Na5SbO5 (No. 15) was studied in r2SCAN, where its density equals 3.44 g/cm³, its energy above competing phases equals -10 meV/atom and its cohesive energy equals 3.72 eV/atom.